{"compound": "GaAlB2N4", "space_group": "Cm", "system": "(010) surface, 4.2 Å film", "method": "DFT-PBEsol", "γ_surf [J m-2]": 1.6}
{"compound": "orthorhombic MgSn", "space_group": "Pmmn, no. 59", "system": "(100) facet, t_film = 10.6 Å", "method": "DFT (LDA)", "γ_surf [J m-2]": 0.6}
{"compound": "rhombohedral Bi4Te2Se", "space_group": "R-3m, no. 166", "system": "(11-20) facet, t_film = 11.0 Å", "method": "DFT-PBE", "remark": "doubtful: it includes the strain energy of another functional's geometry", "γ_surf [J m-2]": 0.5}
{"compound": "Mn2Au5", "space_group": "C2/m", "system": "(100) surface, 13.5 Å film", "method": "PET-OMat-S (machine-learned potential)", "γ_surf [J m-2]": 1.1}